DFT results

The reaction Hf* + 4 F* + 2 Hacnac(g) → Hf vacancy + HfF2(acnac)2(g) + 2 HF(g) (acnac = 4-iminopent-2-en-2-olate) at a top Hf atom (originally bonded to 6 F; already out on the surface, 6.3 Å from its lattice site) on F-terminated m-HfO2(-111) (18.3 F nm⁻²) (after surface restructuring, in a cell of 1.31 nm²) was studied in ωB97M-V//r2SCAN+rVV10 (remark: r2SCAN+rVV10 missed its lab check on which materials etch; the surface has many rebuilt forms, and lower ones may exist; the surface is metastable, as it has a lower form), where its ΔE_overall per atom removed equals 2.21 eV. Within r2SCAN, an O atom (bonded to 3 Ga; 3.05 Å from the defect) at an O vacancy (charge +2; the missing O was bonded to 3 Ga; nearest metals Ga at 1.6 Å, Ga at 2.3 Å, Ga at 3.0 Å, Ga at 3.2 Å and Ga at 3.3 Å) in amorphous phase of In-Ga-Zn-O with 1:4:1 cation stoichiometry (remark: such values missed their lab check; a learned potential made the glass; includes a lasting rearrangement of the glass) is found to have a ¹⁷O quadrupole coupling constant (C_Q) of 5.42 MHz and an EFG tensor asymmetry of 0.22. Within r2SCAN on HSE06 geometries, the vacancy-C pair (VO–CO) in monoclinic Ga2O3 (charge -1, spin 1/2, on the O site with 3 Ga at a mean 1.91 Å and the O site with 4 Ga at a mean 2.01 Å, about Cs symmetry, nucleus: O with 3 Ga at 1.83 to 1.93 Å, 1.86 Å from the atom with the most spin, mean of 2 alike) (remark: this charge is never the stable one) is found to have a nuclear quadrupole coupling constant of ¹⁷O of 6.53 MHz and a Voronoi atomic spin population ρ of 0.067 electrons. the reaction Ni(CH2CHCH2)(Cp)* → Ni(Cp)* + CH2CHCH2* on Ni/Si-terminated NiSi(111) precovered with 7.8 Ni per nm² (1.16 nm² cell) was studied in r2SCAN+rVV10//rev-vdW-DF2 (remark: the same calculation in rev-vdW-DF2 missed its lab check on clean surfaces' barriers; an adsorbed state may be short-lived; the barrier may be far too high, as the top wasn't joined to the reactant; a lower path, on which other bonds change too, may exist; no saddle, as the path falls straight to the products), where its peak energy of the proposed reaction pathway with respect to the adsorbed reactant equals 0.49 eV.